First-principles data

BaAg2HfSeS3 [P1] by PBEsol => E_form -1.10 eV per atom
AgSrBa2 [P4mm, tetragonal] by PBEsol (remark: without LO-TO splitting) => ω_max(Γ) 103 1/cm
BaRuN [P42/mmc] by MACE-MPA-0 (machine-learned potential) => atomic volume 21.1 Å3/atom
AlGa4As2N3 [P1, triclinic] by PET-OMat-S+D3(BJ) (machine-learned potential) => E_form -0.42 eV per atom
CrNb5 [P4/mmm, tetragonal] by r2SCAN+rVV10 => atomic volume 16.8 Å3/atom
SbO2F [Cc, monoclinic] by r2SCAN+D3(BJ) (remark: without LO-TO splitting) => ω_max(Γ) 896 1/cm
CrRbTeS [Cm, monoclinic] by HSE12 => highest phonon frequency at q = 0 for the cell used in the calculation 309.1 1/cm, maximum site-projected spin moment 3.237 Bohr magnetons
SnZrO4 [Cmmm, orthorhombic] by PBEsol (remark: without LO-TO splitting) => ω_max(Γ) 745 1/cm